DFT results

When a Cl atom (bonded to Sn; one of 2 alike) of intact adsorbed SnCl4 on hydroxylated m-HfO₂(-111) with terminal and bridging OH coverages of 2.3 and 2.3 nm⁻² (adsorption density 0.76 nm⁻²) is calculated with PBEsol ΔSCF on r2SCAN+rVV10 geometries (remark: not checked against measurements; a bond of the surface opens), the core-level Cl 2p3/2 binding-energy shift (relative to Cl bonded to Sn in gaseous SnCl4) is -2.36 eV.
We ran r2SCAN ΔSCF on r2SCAN+rVV10 geometries on a Cl atom (in Cl3Ti; bonded to Ti, and to Al of the surface; Cl-Ti 2.55 Å, Cl-surface Al 2.26 Å) of the adsorbed product of the step TiCl4 → TiCl3* + Cl* on bare AlN(10-10) surface (adsorption density 1.08 nm⁻²) (remark: not checked against measurements; the product may have lower forms) and found that its core-level Cl 2p3/2 binding-energy shift (relative to Cl bonded to Ti in gaseous TiCl4) is -1.89 eV, its initial-state part of the Cl 2p3/2 shift (relative to Cl bonded to Ti in gaseous TiCl4) is -0.84 eV and its final-state (screening) part of the Cl 2p3/2 shift (relative to Cl bonded to Ti in gaseous TiCl4) is -1.05 eV.